{"compound": "CH2C(CH2)N on Ni/Si-terminated NiSi(111) with 13.0 preadsorbed Si atoms per nm²", "system": "slab area 1.16 × 10⁻¹⁴ cm² per cell", "method": "optB88-vdW//rev-vdW-DF2", "remark": "the same calculation in rev-vdW-DF2 missed its lab check on clean surfaces", "formation energy (against CH4(g), NH3(g) and H2(g)) [eV]": 2.20}
{"compound": "molecular O2 interstitial defect in amorphous GaZnO (Ga/Zn = 2/1)", "system": "relative to O2 gas with EF at the conduction band minimum, for a void-adjacent site whose q = 0 configuration is triplet O2 with neither O metal-bound", "method": "HISS", "remark": "a learned potential made the glass; not checked against measurements, and a related check on crystals missed; without dispersion; one site in one model", "formation energy (charge 0) [eV]": 0.15, "formation energy (charge -1) [eV]": -1.08, "formation energy (charge -2) [eV]": -1.86}
{"compound": "CH3CH2CH2 adsorbate on Rh(111)", "method": "optB88-vdW//rev-vdW-DF2", "remark": "the same calculation in rev-vdW-DF2 missed its lab check", "formation energy (against CH4(g) and H2(g)) [eV]": 1.52}
{"compound": "hfac adsorbed on Ir(211)", "system": "hfac: hexafluoroacetylacetonate", "method": "RPBE//rev-vdW-DF2", "remark": "the same calculation in rev-vdW-DF2 missed its lab check", "formation energy (against H2O(g), CH4(g), HF(g) and H2(g)) [eV]": 10.66}
{"compound": "OH on Si-terminated CoSi2(111)", "method": "RPBE//rev-vdW-DF2", "remark": "the same calculation in rev-vdW-DF2 missed its lab check", "formation energy (against H2O(g) and H2(g)) [eV]": -0.38}
{"compound": "CHCHCHCCH on MnP-type RhSi(011), Si-terminated, in the b < a < c axis setting", "method": "RPBE//rev-vdW-DF2", "remark": "the same calculation in rev-vdW-DF2 missed its lab check", "formation energy (against CH4(g) and H2(g)) [eV]": 7.88}
{"compound": "CH3C(CH3)NC(CH3)N adsorbate on the Al/Ni-terminated NiAl(110) facet", "method": "RPBE//rev-vdW-DF2", "remark": "the same calculation in rev-vdW-DF2 missed its lab check", "formation energy (against CH4(g), NH3(g) and H2(g)) [eV]": 6.76}
{"compound": "H interstitial defect in amorphous Ga2O3", "system": "mean over 16 sites with 2 Ga around the site, Fermi level at the conduction band minimum, against ½H2", "method": "HSE", "remark": "a learned potential made the glass; not checked against measurements", "formation energy (charge -1, counting only the hydride at -1) [eV]": 0.60}
{"compound": "SiClN(C(CH3)(NCH(CH3)2))(CH(CH3)2) adsorbed on Ni-terminated δ-Ni2Si(100) (axes b < a < c)", "method": "RPBE//rev-vdW-DF2", "remark": "the same calculation in rev-vdW-DF2 missed its lab check", "formation energy (against CH4(g), NH3(g), SiH4(g), HCl(g) and H2(g)) [eV]": 6.97}
{"compound": "interstitial F in amorphous In-Ga-Zn-O with an In:Ga:Zn atomic ratio of 1:1:2", "system": "site where it relaxes to a fluoride ion in the -1 charge state, F coordinated to two Zn (2.05, 2.36 Å) and one In (2.53 Å), Fermi level at the CBM, referenced to ½F2", "method": "DD-PBE0", "remark": "a learned potential made the glass; not checked against measurements; one site in one model", "formation energy (charge -1) [eV]": -3.50}
{"compound": "oxygen vacancy (V_O) close to the interface between amorphous Al2O3 and amorphous InGa3Zn2O8", "system": "z = 2.6 Å into a-InGa3Zn2O8 (z = 0 at interface 1), bonding neighbors: 1 Ga, 2 Zn, EF = 0 at the a-InGa3Zn2O8 VBM, O2 molecules as chemical potential reference", "method": "HSE", "remark": "one site in one model; not checked against measurements", "formation energy (charge +1) [eV]": 1.24, "formation energy (charge 0) [eV]": 3.31}
{"compound": "amorphous indium gallium oxide (2:1 In:Ga) with one O replaced by Cl", "system": "O site, d(O–Ga) = 1.85, 1.87 Å and d(O–In) = 2.30 Å in the pristine structure, EF = E_CBM, chemical potentials from ½Cl2 and ½O2", "method": "HSE06 (relaxed in HSE06)", "remark": "a learned potential made the glass; not checked against measurements; one site in one model; may include the glass's own relaxation; the glass itself moved as HSE06 relaxed it", "formation energy (charge +1) [eV]": 1.54}
{"compound": "CH3NCH on Mo/N-terminated β-Mo2N(001)", "method": "RPBE//rev-vdW-DF2", "remark": "the same calculation in rev-vdW-DF2 missed its lab check", "formation energy (against CH4(g), NH3(g) and H2(g)) [eV]": 2.33}
{"compound": "CH3C(CH)CH3 adsorbed on Si-terminated TaSi2(10-12)", "method": "optB88-vdW//rev-vdW-DF2", "remark": "the same calculation in rev-vdW-DF2 missed its lab check", "formation energy (against CH4(g) and H2(g)) [eV]": 2.53}
{"compound": "interstitial O in amorphous In-Ga-Zn-O with an In:Ga:Zn atomic ratio of 1:3:6", "system": "at a site where it rests at charge 0 as a peroxide ion, with O bonded to Ga at 1.94 Å, Ga at 1.97 Å, Zn at 2.35 Å, and O bonded to Zn at 2.06 Å, Zn at 2.32 Å, Zn at 2.49 Å, Fermi level at the conduction band minimum, against ½O2", "method": "HISS", "remark": "a learned potential made the glass; not checked against measurements, and a related check on crystals missed; one site in one model", "formation energy (charge 0) [eV]": 1.14, "formation energy (charge -2) [eV]": -2.41}
{"compound": "Rh(CH2CHCH2)(CH2CHCH) adsorbate on the Al/Rh-terminated RhAl(110) facet", "method": "optB88-vdW//rev-vdW-DF2", "remark": "the same calculation in rev-vdW-DF2 missed its lab check", "formation energy (against Rh(s), CH4(g) and H2(g)) [eV]": 5.04}
{"compound": "interstitial N2 in a-InGaZnO4 (cooling rate 3 K/ps)", "system": "void-adjacent site where it sits as molecular N2 in charge state 0, one N bonded to In at 2.54 Å and the other to no metal, EF at the CBM, relative to N2 gas", "method": "HSE", "remark": "a learned potential made the glass; not checked against measurements; without dispersion; one site in one model", "formation energy (charge 0) [eV]": 1.51}
{"compound": "H interstitial in an amorphous In-Zn mixed oxide (In:Zn = 1:2 by moles of metal)", "system": "averaged across sites, EF at the CBM, relative to half the H2 energy", "method": "HSE06 (relaxed in HSE06)", "remark": "a learned potential made the glass; not checked against measurements", "formation energy (charge +1) [eV]": -0.94}
{"compound": "Si adatom on Ni(111)", "method": "rev-vdW-DF2", "remark": "this method missed its lab check", "formation energy (against SiH4(g) and H2(g)) [eV]": -0.85}
{"compound": "CHCHC adspecies on the Si termination of C54 TiSi2(111)", "method": "RPBE//rev-vdW-DF2", "remark": "the same calculation in rev-vdW-DF2 missed its lab check", "formation energy (against CH4(g) and H2(g)) [eV]": 4.72}
{"compound": "one added water molecule (whole or as two hydroxyls) in amorphous Ga-Zn oxide (Ga:Zn = 1:1)", "system": "at a site beside a void where it rests at charge 0 as two hydroxyls, with O bonded to Ga at 1.88 Å, Ga at 1.98 Å, and O bonded to Ga at 2.00 Å, Ga at 2.14 Å, Ga at 2.20 Å, Fermi level at the conduction band minimum, against water vapour", "method": "HISS", "remark": "a learned potential made the glass; not checked against measurements, and a related check on crystals missed; without dispersion; one site in one model", "formation energy (charge 0) [eV]": -0.31}
{"compound": "a-InGaZnO (In:Ga:Zn = 1:4:1) with one O atom replaced by F", "system": "EF = EC, μ = ½E(F2) and ½E(O2), site with original d(O–Ga) = 1.82 Å, d(O–Zn) = 1.96 Å, d(O–In) = 2.08 Å", "method": "HSE06 (relaxed in HSE06)", "remark": "a learned potential made the glass; not checked against measurements; one site in one model", "formation energy (charge +1) [eV]": -0.37, "formation energy (charge -1) [eV]": 0.25}
{"compound": "Mo(CH3NCH2)(N(CH3)2) on the Si-terminated Mo5Si3(110) surface", "method": "optB88-vdW//rev-vdW-DF2", "remark": "the same calculation in rev-vdW-DF2 missed its lab check", "formation energy (against Mo(s), CH4(g), NH3(g) and H2(g)) [eV]": 2.70}
{"compound": "Al(acac)Cl adsorbed on Al-terminated RuAl(100)", "system": "acac: acetylacetonate", "method": "RPBE//rev-vdW-DF2", "remark": "the same calculation in rev-vdW-DF2 missed its lab check", "formation energy (against Al(s), CH4(g), H2O(g), HCl(g) and H2(g)) [eV]": 2.63}
{"compound": "one added water molecule (whole or as two hydroxyls) in amorphous In-Zn oxide (In:Zn = 2:1)", "system": "at a site beside a void where it rests at charge 0 as two hydroxyls, with O bonded to Zn at 2.00 Å, In at 2.17 Å, In at 2.56 Å, and O bonded to Zn at 1.93 Å, Zn at 1.98 Å, In at 2.55 Å, Fermi level at the conduction band minimum, against water vapour", "method": "HISS", "remark": "a learned potential made the glass; not checked against measurements, and a related check on crystals missed; without dispersion; one site in one model", "formation energy (charge 0) [eV]": -1.35}
{"compound": "Mo(C6H6)(CO)2 adsorbate on Mo(110)", "method": "RPBE//rev-vdW-DF2", "remark": "the same calculation in rev-vdW-DF2 missed its lab check", "formation energy (against Mo(s), CH4(g), H2O(g) and H2(g)) [eV]": 8.95}
{"compound": "HCO adsorbed on W(110)", "method": "optB88-vdW//rev-vdW-DF2", "remark": "the same calculation in rev-vdW-DF2 missed its lab check", "formation energy (against CH4(g), H2O(g) and H2(g)) [eV]": 0.00}
{"compound": "near-interfacial V_Si center in a SiO2-on-Si(110) stack", "system": "interface 1, 6.7 Å deep in Si, site with Si coordination number 4, μe at the VBM of Si, Si as the atomic reservoir", "method": "HISS", "remark": "one site in one model; a nearby site is lower; a lower state of another sort isn't counted; not checked against measurements", "formation energy (charge +2) [eV]": 4.33, "formation energy (charge -2) [eV]": 6.83}
{"compound": "Ru(C2H4) adsorbate on Ru(10-15)", "method": "r2SCAN+rVV10//rev-vdW-DF2", "remark": "the same calculation in rev-vdW-DF2 missed its lab check", "formation energy (against Ru(s), CH4(g) and H2(g)) [eV]": 1.01}
{"compound": "BO on Si-terminated Mo3Si(110)", "method": "RPBE//rev-vdW-DF2", "remark": "the same calculation in rev-vdW-DF2 missed its lab check", "formation energy (against BH3(g), H2O(g) and H2(g)) [eV]": -1.39}
{"compound": "interstitial C near SiO2 on the (0001) and (000-1) faces of 4H-SiC", "system": "1.0 Å into the amorphous SiO2 from interface 1, the Si face, (0001), of 4H-SiC against SiO2, bonded to 1 H + 1 O + 1 Si at charge +2, bonded to 1 O + 3 Si at charge -2, Fermi level at the VBM of 4H-SiC, against graphite", "method": "HISS", "remark": "one site in one model; not checked against measurements", "formation energy (charge -2) [eV]": 12.16}
{"compound": "Ti(CH3)Cl2 adsorbed on Al-terminated γ-TiAl(110)", "method": "rev-vdW-DF2", "remark": "this method missed its lab check", "formation energy (against Ti(s), CH4(g), HCl(g) and H2(g)) [eV]": -3.48}